Computed values

Compound, Symmetry, Functional, Result
Ti2Zn3Ga3, Pmmm, DFT (r2SCAN), real part of the relative permittivity at 633 nm 9.8; ε2 at 633 nm 21
ScMg2Ag3, P4/mmm, DFT (r2SCAN), average interband ε₂ between 800 and 2500 nm 29